1. gaseous Fe(CO)3(NCMe), name: (acetonitrile)tricarbonyliron: binary-encounter-Bethe (BEB) theory on G0W0 levels//ωB97X-D3(BJ) (remark: not checked against measurements) σ_ion (total, electron impact, 50 eV) 18.5 Å², σ_ion (total, electron impact, 70 eV) 20.4 Å², σ_ion (total, electron impact, 100 eV) 20.7 Å², σ_ion (total, electron impact, 200 eV) 17.8 Å², σ_ion (total, electron impact, 500 eV) 11.3 Å², σ_ion (total, electron impact, 1000 eV) 7.05 Å²
2. gaseous TaCl2(NH2), name: amidodichlorotantalum: binary-encounter-Bethe (BEB) theory on G0W0 levels//ωB97X-D3(BJ) (remark: not checked against measurements; a ground state's spin is unsure; spin-contaminated) σ_ion (total, electron impact, 50 eV) 14.8 Å², σ_ion (total, electron impact, 70 eV) 15.3 Å², σ_ion (total, electron impact, 100 eV) 14.6 Å², σ_ion (total, electron impact, 200 eV) 11.2 Å², σ_ion (total, electron impact, 500 eV) 6.47 Å², σ_ion (total, electron impact, 1000 eV) 3.89 Å²